crystal & space group & case & theory & result \\
\hline
theta-tantalum nitride & P-6m2 & O_i & r2SCAN meta-GGA & binding energy of one added O atom 0.00 eV; volume that one added O atom takes up 10.3 Å³; change of the cell's net moment with one O atom added 0.00 μB \\
FeMn4Ge & Cmmm & - & r2SCAN meta-GGA & density 7.22 g/cm³; energy above competing phases 26 meV/atom; cohesive energy 3.66 eV/atom; states at Fermi level 0.57 per eV per atom \\
Ti3Pb2O8 & C2/m & - & HSE06 hybrid DFT & calculated band gap 2.92 eV \\
ordered In0.5Ga1.5O3 & P-1 & Se_i & r2SCAN, against HSE06's band edges & defect's donor level, below the conduction-band bottom 1.63 eV; defect's deepest level, from the nearer band edge 1.81 eV \\
BiCu2Tb5 & I4/mcm & - & r2SCAN meta-GGA & volume 25.7 Å³/atom \\
SnAc5Te4 & I4/m & - & r2SCAN meta-GGA & volume 38.4 Å³/atom \\
Au5Sr & P6/mmm & - & r2SCAN+rVV10 & shear modulus 31 GPa; Young's modulus 85 GPa \\
Zr4HfO & C2/c & - & r2SCAN meta-GGA & magnetic moment 0.00 μB/atom \\